Simulation summary

InGaZnO₄ with an amorphous structure, O atom (bonded to 1 In, 1 Ga and 1 Zn; 2.74 Å from the defect) at an O vacancy holding one H (charge -1; as H on metal; the missing O was bonded to 2 In and 1 Zn; nearest metals In at 2.0 Å, In at 2.1 Å, Zn at 2.4 Å, Ga at 2.8 Å and Ga at 2.9 Å) / HSE06 on r2SCAN geometries (remark: such values missed their lab check; a learned potential made the glass; metals trap two of the electrons, and in HSE06 such forms are almost never as stable as charge +1) / NQCC C_Q for ¹⁷O: 4.11 MHz
amorphous oxide with a metal composition of In:Ga:Zn = 2:1:2, O atom (neighbours Zn at 1.99 Å (which has 3 O), Zn at 2.00 Å (4 O), Zn at 2.01 Å (5 O), In at 2.27 Å (5 O); 2.97 Å from the defect) at an O vacancy holding one H (charge -1; as H on metal; the missing O was bonded to 1 In, 1 Ga and 1 Zn; nearest metals Ga at 1.9 Å, Zn at 1.9 Å, In at 2.2 Å, In at 3.5 Å and Ga at 3.5 Å) / LAK on r2SCAN geometries (remark: such values missed their lab check; a learned potential made the glass; it may ionize in a larger cell; metals trap two of the electrons, and in HSE06 such forms are almost never as stable as charge +1) / NQCC C_Q for ¹⁷O: -3.16 MHz / quadrupolar asymmetry parameter η_Q: 0.70
amorphous In-Ga-Zn oxide (In:Ga:Zn = 5:1:3), O atom (bonded to 1 In and 3 Zn; to 2 In and 2 Zn without the defect; 3.30 Å from the defect) at an O vacancy holding one H (charge -1; as H on metal; the missing O was bonded to 2 In, 1 Ga and 1 Zn; nearest metals In at 1.8 Å, In at 1.9 Å, In at 2.7 Å, In at 3.3 Å and Ga at 3.6 Å) / HSE06 on r2SCAN geometries (remark: such values missed their lab check; a learned potential made the glass; it may ionize in a larger cell; metals trap two of the electrons, and in HSE06 such forms are almost never as stable as charge +1) / NQCC C_Q for ¹⁷O: -2.22 MHz
non-crystalline Ga-Zn oxide of metal composition Ga:Zn = 5:1, O atom (bonded to 2 Ga and 1 Zn; 3.69 Å from the defect) at an O vacancy (charge 0; the missing O was bonded to 2 Ga and 1 Zn; nearest metals Ga at 1.6 Å, Ga at 1.8 Å, Zn at 2.5 Å, Ga at 3.0 Å and Ga at 3.3 Å) / r2SCAN (remark: such values missed their lab check; a learned potential made the glass) / NQCC C_Q for ¹⁷O: 5.35 MHz / quadrupolar asymmetry parameter η_Q: 0.39
non-crystalline Ga-Zn oxide of metal composition Ga:Zn = 2:1, O atom (bonded to 2 Ga and 1 Zn at 1.80 to 1.93 Å), undefected host, quenched structure no. 2 / LAK on r2SCAN geometries (remark: such values missed their lab check; a learned potential made the glass) / NQCC C_Q for ¹⁷O: 5.16 MHz
amorphous oxide with a metal composition of In:Ga:Zn = 5:1:6, O atom (bonded to 1 In and 3 Zn; 3.87 Å from the defect) at an O vacancy holding two H (charge +2; as one H on metal and a hydroxyl; the missing O was bonded to 2 In and 1 Ga; nearest metals Ga at 1.7 Å, In at 2.1 Å, Zn at 3.2 Å, In at 3.3 Å and Zn at 3.4 Å) / r2SCAN (remark: such values missed their lab check; a learned potential made the glass) / NQCC C_Q for ¹⁷O: 3.09 MHz / quadrupolar asymmetry parameter η_Q: 0.46
non-crystalline Ga-Zn oxide of metal composition Ga:Zn = 1:5, O atom (bonded to 2 Ga and 1 Zn; 3.75 Å from the defect) at interstitial H (charge -1; as a hydroxyl; nearest metals Ga at 2.4 Å, Zn at 2.5 Å, Zn at 2.5 Å, Zn at 2.6 Å and Zn at 3.0 Å) / HSE06 on r2SCAN geometries (remark: such values missed their lab check; a learned potential made the glass; it may ionize in a larger cell; metals trap two of the electrons, and in HSE06 such forms are almost never as stable as charge +1; includes a lasting rearrangement of the glass) / NQCC C_Q for ¹⁷O: 5.11 MHz
amorphous oxide with a metal composition of In:Ga:Zn = 1:3:2, O atom (bonded to 3 Ga; 3.23 Å from the defect) at interstitial H (charge -1; as a hydroxyl; nearest metals Zn at 2.4 Å, Zn at 2.5 Å, Zn at 2.8 Å, In at 2.9 Å and Ga at 2.9 Å) / LAK on r2SCAN geometries (remark: such values missed their lab check; a learned potential made the glass; metals trap two of the electrons, and in HSE06 such forms are almost never as stable as charge +1) / NQCC C_Q for ¹⁷O: 5.38 MHz
amorphous oxide with a metal composition of In:Ga:Zn = 2:2:1, O atom (bonded to 2 In and 1 Zn; 2.87 Å from the defect) at interstitial H (charge -1; as H on metal; nearest metals Ga at 1.6 Å, In at 2.7 Å, Zn at 2.8 Å, In at 3.1 Å and Ga at 3.5 Å) / r2SCAN (remark: such values missed their lab check; a learned potential made the glass; usually not the lowest form at this charge; includes a lasting rearrangement of the glass) / NQCC C_Q for ¹⁷O: 5.68 MHz / quadrupolar asymmetry parameter η_Q: 0.55
non-crystalline In-Ga oxide of metal composition In:Ga = 3:1, O atom (bonded to 2 In and 2 Ga at 1.85 to 2.60 Å), undefected host, quenched structure no. 4 / LAK on r2SCAN geometries (remark: such values missed their lab check; a learned potential made the glass) / NQCC C_Q for ¹⁷O: 2.68 MHz
amorphous In-Zn oxide (In:Zn = 1:1), O atom (bonded to 4 Zn at 1.89 to 2.00 Å), defect-free, quenched sample 1 / r2SCAN with semicore states (remark: such values missed their lab check; a learned potential made the glass) / NQCC C_Q for ¹⁷O: 0.94 MHz
amorphous oxide with a metal composition of In:Ga:Zn = 3:1:1, O atom (bonded to 4 In; 3.52 Å from the defect) at interstitial H (charge -1; as a hydroxyl; nearest metals In at 2.7 Å, In at 2.7 Å, In at 3.0 Å, In at 3.3 Å and In at 3.5 Å) / HSE06 on r2SCAN geometries (remark: such values missed their lab check; a learned potential made the glass; it may ionize in a larger cell; metals trap two of the electrons, and in HSE06 such forms are almost never as stable as charge +1) / NQCC C_Q for ¹⁷O: 2.29 MHz